DFT results

Q: What does MACE-MPA-0 (machine-learned potential) give for Mn2CoSn in F-43m (+2.4% uniaxial strain along [111]) (remark: without LO-TO splitting)?
A: The ω_max(Γ) is 204 1/cm.

Q: What does HSE give for InGa3P3As in R3m (-1% biaxial strain in the (0001) plane)?
A: The lattice parameter a is 3.930 Å, the c lattice constant is 39.39 Å, the density is 4.651 g/cm^3, the average nearest-neighbor distance is 2.405 Å, the distance from gallium to the closest atom in its first coordination shell is 2.370 Å and the maximum first-shell bond length around gallium is 2.440 Å.

Task: estimate the HISS result for In2STe2 in Imm2.
Answer: average volume per atom 34 A^3/atom

Task: estimate the HSE result for Mo2WAl9 in Fmmm.
Answer: calculated electronic band gap 0.0 eV

Q: What does HSE give for Sc₂SiS in R3̄m?
A: The electronic density of states near the Fermi level (within about 0.2 eV) is 0.190 states/eV per atom, the average v_F is 6.067 10⁵ m/s, the arithmetic mean of the Voigt and Reuss shear moduli is 49.78 GPa, the E_Hill is 124.8 GPa, the C11 is 132.4 GPa and the C12 is 55.29 GPa.

Task: estimate the PET-MAD-S 1.6 (machine-learned potential) result for KRbIn₂As₂O in Cm ([010]–[100] shear strain: +0.75%) (remark: without LO-TO splitting).
Answer: ω_max(Γ) 583 1/cm

Q: What does DD-RSH-CAM give for Sb2O3 in P21/c (-1.2% biaxial strain in the (010) plane)?
A: The calculated electronic band gap is 3.8 eV.
Experimentally, unstrained Sb2O3 (senarmontite, Fd-3m) has a band gap of 4.2 eV.

Q: What does vdW-DF2 give for RuAu3 in Cmmm (on the lattice of RuRh3)?
A: The electronic density of states near the Fermi level (within about 0.2 eV) is 0.862 states/eV per atom and the average v_F is 3.550 10⁵ m/s.

Task: estimate the HSE result for ZnPtSn in F-43m.
Answer: calculated electronic band gap 0.0 eV

Q: What does r²SCAN give for strontium dioxide in Cmcm (ε_[100] = -1%, uniaxial)?
A: The lowest ω_opt(Γ) (< 0 if imaginary) is 89.78 1/cm, the average ε_∞ is 2.668 and the mean long-wavelength refractive index is 1.633.

Q: What does HSE give for In2AlGaTe3Se in Cm?
A: The average volume per atom is 31 A^3/atom.

Task: estimate the GGA-PBEsol result for Rb₃CdH₅ in I4/mcm (constrained to the Cs₃CdH₅ lattice).
Answer: calculated E_g^dir 3.090 eV